Computed values

- a single Si adatom on bare GaN(10-10): HSE06+D3(BJ)//r²SCAN+rVV10 (remark: not checked against measurements; the adatom is metastable, as it's lower once it enters or rearranges the surface) adatom adsorption energy, E$_{ads}$ = E(slab+atom) − E(slab) − E(atom) -3.699 eV
- bare non-crystalline InGaZnO$_{4}$, surface Zn atom (bonded to 3 O, and to O of the adsorbate; 1.5 Å below the adsorbate-free surface's top heavy atom) beside intact adsorbed CO2, at a coverage of 0.86/nm²: r²SCAN ΔSCF on r²SCAN+rVV10 geometries (remark: its lab check passed, but had no case like this; one small patch, and a learned potential made the glass; a bond of the surface opens) XPS chemical shift of Zn 2p3/2 from the substrate component 0.32 eV, initial-state component of the Zn 2p3/2 binding energy shift with respect to the substrate line 0.00 eV, Zn 2p3/2 final-state shift vs. the substrate line 0.32 eV
- m-HfO$_{2}$, H$_{i}$–Sn$_{Hf}$, C1-symmetric defect with net charge -1: DFT (r2SCAN) average H–Hf bond length over 2 bonds to the defect H 2.026 angstrom, total spin moment m$_{spin}$ 0 μ_B
- amorphous In-Ga-Zn oxide (In:Ga:Zn = 2:1:2), In atom (neighbours O at 2.06, 2.09, 2.09, 2.11 and 2.17 Å; nearest metal Ga at 2.99 Å; 3.77 Å from the defect) at interstitial H (charge 0; as H on metal; nearest metals Zn at 1.7 Å, Zn at 1.8 Å, In at 2.9 Å, In at 3.3 Å and In at 3.5 Å): LAK on r²SCAN geometries (remark: a learned potential made the glass; the structure isn't a minimum in HSE06; this form is never the stable one in HSE06) s-like net spin within the atom's PAW radius -0.003 electrons, on-site p spin magnetisation within the PAW radius -0.001 electrons, d spin density integrated over the atom's PAW sphere 0.003 electrons
- aqueous Si–O scission in a Si(OSiH$_{3}$)$_{2}$F-OSiH$_{3}$ cluster used to model SiO$_{2}$ (H2O as the attacking species, H$_{2}$PO$_{4}$⁻ as the assisting anion), explicit solvation by 3 further H2O, 1 mol dm⁻³ etchant, by an associative mechanism: PBE0-D3(BJ)/SMD//B3LYP-D4 (remark: this method missed its lab check) Gibbs free energy barrier at 25 °C (largest rise from the reactants or any preceding minimum) 55.8 kJ mol⁻¹, decadic logarithm of the Eyring–Polanyi rate per bond in s⁻¹ at 25 °C with etchant at 1 mol dm⁻³ 3.0
- a-SiO$_{2}$ (1.4 free OH nm⁻²), etch step (*O)2SiF2 + H2O(g) → (*O)SiF2(OH) + *OH (H2O breaking the Si-O back bond; once the site has reacted with 1 HF), 1.45 nm² slab cell, reaction at the Si with starting bonds of 1.58 and 1.58 Å to F and 1.59 and 1.60 Å to O, of which the 1.60 Å one is cleaved: r²SCAN+rVV10 (remark: one patch of a glass that a learned potential made; one site of one small amorphous model; the surface is metastable, as it has a lower form; charges from the smooth valence density) total Bader charge Q of the gas-derived atoms in the TS structure -0.04 e, net charge of the gas-derived atoms from Bader analysis of the adsorbed product state -0.13 e
- monoclinic O$_{2}$Zr (P2$_{1}$/c), F$_{i}$–Ge$_{Zr}$, most stable configuration of each charge state: DD-r²SCAN (remark: not checked against measurements) minimum eigenvalue of the elastic dipole tensor P(q = -1), electron chemical potential at the VBM (positive for a defect that expands the host) -11.0 eV, P$_{2}$ (principal elastic dipole components ordered P$_{1}$ ≤ P$_{2}$ ≤ P$_{3}$, positive = expansive), q = -1, E$_{F}$ = E$_{VBM}$ -4.4 eV, P$_{1}$ in the -1 charge state for E$_{F}$ = E$_{v}$ (elastic dipole principal values ordered P$_{1}$ ≥ P$_{2}$ ≥ P$_{3}$, positive for dilatation of the crystal) 7.6 eV
- Ti(CH$_{3}$)Br$_{3}$ on the Al-terminated (110) surface of Al$_{3}$Ti: r²SCAN+rVV10//rev-vdW-DF2 (remark: the same calculation in rev-vdW-DF2 missed its lab check) formation energy referenced to solid Ti and gas-phase HBr, CH$_{4}$ and H$_{2}$ -5.55 eV
- Ca and Sn co-doped wurtzite GaN (12.5% and 12.5% of cation sites, respectively), 0 GPa, Ga$_{36}$Ca$_{6}$Sn$_{6}$N$_{48}$ quasirandom supercell, single configuration, one polar domain: DFT (r2SCAN) (remark: not checked against measurements) piezoelectric constant e$_{33}$ 1.01 C/m2, piezoelectric constant e$_{31}$ -0.44 C/m2, piezoelectric constant e$_{15}$ -0.30 C/m2, e$_{31}$,eff of a substrate-clamped thin film -0.79 C/m2
- F⁺ fragment ion production via e⁻ + RuF(CO) → Ru(CO) + F⁺ + 2e⁻ in the gas phase: B2GP-PLYP-D3(BJ)//ωB97X-D3(BJ) (remark: not checked against measurements) thermodynamic energy threshold E$_{thr}$ at 0 K 21.58 eV
- Hf–CH$_{3}$NCH$_{2}$ bond cleavage in adsorbed Hf(CH$_{3}$NCH$_{2}$), giving Hf* + CH$_{3}$NCH$_{2}$*, on Hf/N-terminated HfN(100): harmonic transition-state theory on RPBE//rev-vdW-DF2 (remark: the program warned about an electronic state) log10 of the forward rate constant in s⁻¹ at 200 °C -3.3, log10 of the forward rate constant in s⁻¹ at 300 °C -0.5, log10 of the forward rate constant in s⁻¹ at 400 °C 1.6, log10 of the site-normalized backward rate constant in s⁻¹ at unit coverages, 300 °C 6.9
- Al(CH$_{3}$)Cl/Ru(0001) adsorption system: RPBE//rev-vdW-DF2 (remark: the same calculation in rev-vdW-DF2 missed its lab check; some starts fell apart, so it may be short-lived) formation energy referenced to solid Al and gas-phase CH$_{4}$, HCl and H$_{2}$ -1.52 eV